- N4SiZr2 [Fd-3m]: HSE06 theoretical bandgap 0.0 eV
- Ag2Ir6Rh4Sb8Se9Te7 [P3]: r²SCAN+rVV10 theoretical bandgap 0.0 eV
- ZnAl2GeN4 [Pmn21]: r2SCAN theoretical bandgap 3.5 eV
- sphalerite (SZn), nonmagnetic calculation: r²SCAN+rVV10 theoretical bandgap 2.7 eV; vs expt.: SZn (β, zincblende, F-43m): band gap 3.84 eV
- F6SnTi [Cc]: r2SCAN theoretical bandgap 3.3 eV
- I2O6Sr [P2_1]: r²SCAN+rVV10 theoretical bandgap 3.8 eV
- Ca4NdO5 [I4/m]: r2SCAN (remark: 4f levels left out) theoretical bandgap 0.0 eV
- Sr6HoSc(BO3)6 [R-3]: GW (G₀W₀@r²SCAN) (remark: 4f levels left out) theoretical bandgap 8.1 eV